Computed values

HSE06@PBE run on MgTe(110) (space group F4̄3m), 4.6 Å thick film finished: CBM depth below vacuum = 2.83 eV
r2SCAN+D4 run on InGaSb2 (space group P3m1), (11-20) surface, 9.1 Å film finished: CBM depth below vacuum = 3.84 eV
GGA-PBE run on TiZrSr₂O₆(100) (space group I4/m), 11.2 Å thick film finished: CBM depth below vacuum = 3.02 eV
r²SCAN run on SnSiO₄(100) (space group I4̄), 13.1 Å thick film finished: CBM depth below vacuum = 5.16 eV